Simulation summary

Compound & System & Method & Remark & Segregation energy at the most stable site, relative to an interstitial site in bulk CuAl$_2$ (negative = favourable) [eV] \\
\hline
interstitial O at the Σ5 (310)[001] symmetric tilt grain boundary in θ-CuAl2 & one solute atom per 0.91 nm² & DFT-PBEsol & not checked against measurements & -0.17 \\